Computed values

DFT (PBEsol) run on trigonal N3NbTiZr (P3m1) finished: volume = 11 Å³ per atom
DFT-LDA run on orthorhombic K2PtSSe (Pmmn), 2 + 2 superlattice finished: mean distance from Se to its 2 nearest neighbours = 2.445 Å
PBE+D3(BJ) run on S2Ti, two-dimensional crystal, two layers, parallel, S over Ti finished: binding energy of the two layers = 0.420 J/m²
PBE+D3(BJ) run on ZrSnS2Se2 (P3m1) finished: volume = 24 Å³ per atom